Calculated properties

* RhNiAgIn3 [Amm2, no. 38], under biaxial strain of +2% in the (001) plane, other dimensions fixed: r2SCAN density of states within about 0.2 eV of the Fermi level 0.428 states/eV per atom, mean in-plane stress, positive in tension 4.968 GPa
* LaIrPd [Imma, no. 74], (001) in-plane biaxial strain of +1.5%: r2SCAN density of states within about 0.2 eV of the Fermi level 0.597 states/eV per atom, energy relative to the unstrained cell 3.690 meV/atom, mean in-plane stress, positive in tension 1.953 GPa
* PtNb2Se6 [C2/m, no. 12], under biaxial strain of +1.6% in the (010) plane, other dimensions fixed: r2SCAN+D3(BJ) density of states within about 0.2 eV of the Fermi level 0.173 states/eV per atom, energy relative to the unstrained cell 3.551 meV/atom, mean in-plane stress, positive in tension 1.706 GPa
* FeSi-type PtAl: MS2 density of states within about 0.2 eV of the Fermi level 0.209 states/eV per atom
* ordered Ta1.5Nb0.5WAg [Pmm2, no. 25]: MVS density of states within about 0.2 eV of the Fermi level 0.793 states/eV per atom
* LaIrSi2 [Cmcm, no. 63]: TM density of states within about 0.2 eV of the Fermi level 0.534 states/eV per atom
* Ce2N2Cl5 [Cmmm, no. 65]: r2SCAN density of states within about 0.2 eV of the Fermi level 1.180 states/eV per atom
* BaYAs [I4/mmm, no. 139]: GAM density of states within about 0.2 eV of the Fermi level 1.348 states/eV per atom
* In5SbAs4 [I4/mmm], at 2 GPa: LDA density of states within about 0.2 eV of the Fermi level 0.547 states/eV per atom
* LaPt2Pb2 [P4/nmm, no. 129], constrained to the LaPt2Ge2 lattice: PBEsol density of states within about 0.2 eV of the Fermi level 0.503 states/eV per atom
* LaCuGe [P63/mmc, no. 194]: r2SCAN-L density of states within about 0.2 eV of the Fermi level 0.291 states/eV per atom
* CdZr2Mo [P4/mmm, no. 123]: PBEsol density of states within about 0.2 eV of the Fermi level 0.840 states/eV per atom
* Ti3Ru2Al [P4/mmm, no. 123]: r2SCAN density of states within about 0.2 eV of the Fermi level 0.645 states/eV per atom, shear modulus (Hill average) 84.96 GPa, Young's modulus (Hill average) 220.4 GPa, elastic constant C11 321.6 GPa, elastic constant C12 98.87 GPa, elastic constant C13 147.9 GPa
* MgGa6Al [P4/mmm]: HSEsol (remark: doubtful: the k-mesh, or the interpolation on it, may be too coarse) density of states within about 0.2 eV of the Fermi level 0.316 states/eV per atom
* Ga3Al2N4Sb [Cm, no. 8]: v2-sregTM density of states within about 0.2 eV of the Fermi level 0.166 states/eV per atom
* Cr2Mn4Al3 [P-3m1, no. 164]: LDA density of states within about 0.2 eV of the Fermi level 0.621 states/eV per atom
* Ag7Zn3 [C2/m], -3% biaxial strain in the (001) plane, other dimensions held: PBEsol density of states within about 0.2 eV of the Fermi level 0.238 states/eV per atom, energy relative to the unstrained cell 24.93 meV/atom, mean in-plane stress, positive in tension -9.192 GPa
* BaCuSO6 [P312, no. 149]: PBEsol+SOC density of states within about 0.2 eV of the Fermi level 0.518 states/eV per atom, largest spin moment on one atom 0.342 μB, largest orbital moment on one atom, in size 0.021 μB
* V7Ru [I4/mmm, no. 139], under uniaxial strain of -1.5% in the [001] direction: r2SCAN+rVV10 density of states within about 0.2 eV of the Fermi level 1.042 states/eV per atom, energy relative to the unstrained cell 2.170 meV/atom, uniaxial stress, positive in tension -3.474 GPa
* B1 cadmium selenide: rSCAN density of states within about 0.2 eV of the Fermi level 0.191 states/eV per atom, mean Fermi velocity 3.148 10⁵ m/s
* Zr4GeCdC2 [P-6m2, no. 187]: WC density of states within about 0.2 eV of the Fermi level 0.521 states/eV per atom
* B2 CoFe [Pm-3m, no. 221], (110) in-plane biaxial strain of +3%: HSE06 density of states within about 0.2 eV of the Fermi level 0.152 states/eV per atom, spin polarisation near the Fermi level 53.50 %, largest spin moment on one atom 3.327 μB [experiment: unstrained CoFe (Pm-3m): ordered moment 2.9 μB (for Fe, ordered alloy, neutron diffraction and magnetometer)]
* Sc2AuAl [P4/mmm]: r2SCAN density of states within about 0.2 eV of the Fermi level 0.560 states/eV per atom, mean Fermi velocity 4.200 10⁵ m/s, Young's modulus (Hill average) 81.87 GPa, elastic constant C11 122.9 GPa, elastic constant C12 70.75 GPa, elastic constant C13 89.68 GPa
* GdHgGa [P63/mmc, no. 194], under uniaxial strain of +2% in the [1-100] direction: r2SCAN density of states within about 0.2 eV of the Fermi level 0.362 states/eV per atom, spin polarisation near the Fermi level 0.88 %, largest spin moment on one atom 6.954 μB